{"formula": "Zr3Zn3N", "sg": "Fd-3m", "case": "Zr 3d core level, reference: zirconium, in space group 194", "xc": "r2SCAN meta-GGA", "core-level binding energy referenced to the Fermi level [eV]": 178.85, "core-electron binding energy shift (ΔCEBE) [eV]": 0.05, "initial-state component of the XPS chemical shift [eV]": 0.02, "final-state part of the XPS binding energy shift [eV]": 0.03}